When Mg2ZrTiO6 (P4/mmm, tetragonal) is calculated with GGA-PBE, the shear modulus (Hill average) is 74.16 GPa, the Young's modulus (Hill average) is 193.8 GPa, the elastic constant C11 is 263.6 GPa, the elastic constant C12 is 154.8 GPa and the elastic constant C13 is 87.51 GPa.
When SrInGa (Pnma, orthorhombic) is calculated with MACE-MPA-0 (machine-learned potential), the lowest optical phonon at the zone centre (negative if imaginary) is 47.68 cm⁻¹.
In the lab, PbSe (Fm-3m) shows a smallest direct gap of 0.29 eV (rocksalt, 300 K, direct). We ran LDA on clausthalite (lead(II) selenide) (remark: doubtful: the gap is so narrow that the bands may be crossed or inverted) and found that its calculated smallest direct gap is 0.041 eV.
As measured, Ba0.5Sr0.5TiO3 (alloy, Pm-3m) has an electronic permittivity of 5.37 (298 K, square of refractive index, film deposited at 0% OMR, refractive index squared) and a refractive index of 1.97 (film, at 800 nm). We ran GGA-PBEsol on BST50 (BaSrTi2O6) (Cm, monoclinic) (+3% biaxial strain in the (001) plane) and found that its lowest optical phonon at the zone centre (negative if imaginary) is 82.71 cm⁻¹, its mean electronic relative permittivity is 5.655 and its long-wavelength refractive index (mean over directions) is 2.378.
We ran PET-OMAD-S (machine-learned potential) on copper indium oxide (CuInO2) (R3m, rhombohedral) (-1.5% uniaxial strain along [11-20]) and found that its energy relative to the unstrained cell is 0.193 meV/atom and its uniaxial stress, positive in tension is -0.241 GPa.
When Co3NiSi4 (R3, rhombohedral) (-2% biaxial strain in the (0001) plane) is calculated with PET-OMAD-S (machine-learned potential), the energy relative to the unstrained cell is 11.39 meV/atom and the mean in-plane stress, positive in tension is -8.796 GPa.
When In2GaAlN4 (P3m1, trigonal) is calculated with revPBE, the volume is 13.9 Å³ per atom.
We ran HSEsol on KH2N (P42/ncm, tetragonal) and found that its calculated smallest direct gap is 3.856 eV.
We ran MACE-MPA-0 (machine-learned potential) on Co10B4CTe (I422, tetragonal) and found that its elastic constant C44 is 63.22 GPa.
When HfZr3O8 (Amm2, orthorhombic) is calculated with mBJ, the electron effective mass is 1.12 electron masses.
When Pb2HfSnO6 (Pmm2, orthorhombic) is calculated with RPBE (remark: doubtful), the hole mass (harmonic mean over directions) is 0.969 m_e.
When CdZn3Se2Te2 (Pm, monoclinic) (at 1.5 GPa) is calculated with WC, the calculated smallest direct gap is 0.552 eV.